Within LAK with a full core hole on r2SCAN geometries, an O atom (neighbours Ga at 1.83 Å (which has 4 O), Zn at 1.92 Å (4 O), In at 2.12 Å (5 O)) in amorphous In-Ga-Zn oxide (In:Ga:Zn = 5:1:3) (defect-free, quenched sample 2, 1 eV broadening, energy scale calibrated to ZnO's measured peak) (remark: such values missed their lab check; a learned potential made the glass) is found to have a photon energy at which the O K-edge absorption cross section first reaches 0.25 Mb of 531.92 eV, an E<sub>centroid</sub> (O K-edge XAS, 528–548 eV) of 538.66 eV, an O K-edge XAS peak position (1st of 3 peaks) of 535.9 eV, an O K-edge absorption peak energy (2nd of 3 peaks) of 538.4 eV and an O K-edge absorption peak energy (3rd of 3 peaks) of 545.6 eV.